First-principles data

formula, system, functional, remark, result
reconstructed F-terminated a-Al2O3 surface, "one impact of a neutral 15 eV Ar atom, normal incidence, aimed 0.1 Å from the highest Al atom, on a line passing 0.84 Å from an F 1.3 Å above the top and 0.10 Å from an Al at the top, slab at 0 K, depths below the host's highest atom, negative above it", r2SCAN molecular dynamics, "one trajectory, not a mean; a learned potential made the glass", kinetic energy of the slab (at 1.3 fs) 0.00 eV; kinetic energy of the slab (at 8.9 fs) 0.00 eV; kinetic energy of the slab (at 16.7 fs) 0.09 eV; kinetic energy of the slab (at 23.5 fs) 1.72 eV; kinetic energy of the slab (at 25.5 fs) 2.97 eV; kinetic energy of the slab (at 37.2 fs) 8.15 eV
bare TiN(100), "one impact of a neutral 15 eV Ar atom, incident along the normal, on a line that passes 1.08 Å from N at the top and 1.12 Å from Ti 0.2 Å below the top, slab at 0 K, depths below the host's highest atom, negative above it", r2SCAN molecular dynamics, "one trajectory, not a mean", kinetic energy of the slab (at 182.2 fs) 4.74 eV
α-cristobalite SiO2(101) with 2.4 OSiMe3 and 2.4 OH per nm², "one impact of a neutral 50 eV Ar atom, incident along the normal, on a line that passes 1.79 Å from H 0.4 Å above the top and 1.19 Å from H 0.1 Å below the top, slab at 0 K, depths below the host's highest atom, negative above it", r2SCAN molecular dynamics, "one trajectory, not a mean", kinetic energy of the slab (at 423 fs) 6.54 eV
pristine Si0.5Ge0.5(100) in the p(2×2) asymmetric-dimer configuration, "one impact of a neutral 50 eV Ar atom, impinging along the normal, 0.1 Å off the middle of the widest gap between top atoms, lateral distances 0.51 Å to Ge sitting 2.9 Å below the top and 1.52 Å to Ge sitting 4.3 Å below the top, 0 K slab, depths referenced to the host's top atom (positive below, negative above)", r2SCAN molecular dynamics, "one trajectory, not a mean", kinetic energy of the slab (at 394.8 fs) 6.14 eV